First-principles data

[DFT-PBEsol] cubic HfPdNiAl (F-43m, no. 216): B0 = 172 GPa
[DFT-PBEsol] MgZn7S2O6 (P3m1): B0 = 117 GPa
[PET-OMAD-S (machine-learned potential)] orthorhombic ordered Hf0.25Zr0.75 (Pmm2, no. 25): B0 = 91 GPa
[DFT-PBEsol] chalcopyrite CuGaSe2 (I-42d): B0 = 71 GPa [lab value: bulk modulus = 71 GPa (chalcopyrite)]
[MACE-MPA-0 (machine-learned potential)] MgZn4STe4 (I-4): B0 = 46 GPa
[MACE-MPA-0 (machine-learned potential)] rhombohedral ordered Ni3Te1.5Se0.5 (R3, no. 146): B0 = 85 GPa
[PET-MAD-S 1.6 (machine-learned potential)] monoclinic Fr2Rb2CuAg3Te4 (Cm, no. 8): B0 = 25 GPa
[SevenNet-0 (machine-learned potential)] hexagonal ordered Ba0.5Ca0.5As (P-6m2, no. 187): B0 = 37 GPa
[HISS] tetragonal Al4CO4 (I-4, no. 82): B0 = 141 GPa
[PET-MAD-S 1.6 (machine-learned potential)] In2GaAsSb2 (Imm2): B0 = 48 GPa
[DFT-PBEsol] cubic HfAuGa (F-43m, no. 216): B0 = 137 GPa
[DFT-PBEsol] orthorhombic MgCd2Ti3Ru3Ir3 (Imm2, no. 44): B0 = 212 GPa